Crystal  Space group  System  Method  Result
tetragonal Ca16Ge15HfN32(110) surface  No. 82  -  r2SCAN  surface energy 1.4 J/m²
tetragonal Co2Lu3Mg  No. 123  -  r2SCAN  shear modulus 45 GPa; Young's modulus 111 GPa
orthorhombic Mg2O3Zn  No. 71  -  r²SCAN+rVV10  density 4.79 g/cm³; energy above competing phases 23 meV/atom; cohesive energy 4.86 eV/atom
Ca2Ga3Si  Pmm2  (010) surface  r2SCAN  work function 3.1 eV
hexagonal C2GaInV4(0001) surface  No. 187  -  the study of adsorption in HSE06 (starting from r²SCAN's structures)  adsorption energy of O by HSE06 -2.482 eV
triclinic Bi2NiO12Pb2Ti3  No. 1  -  r²SCAN+U  magnetic moment 0.0 μB per atom
AgCuCdSiS4  Pc  neutral Cu vacancy  r2SCAN  change of the net moment by a vacancy 0.00 μB
tetragonal NiRh3Zn4(104) surface  No. 123  spin polarisation off  r2SCAN  work function 4.8 eV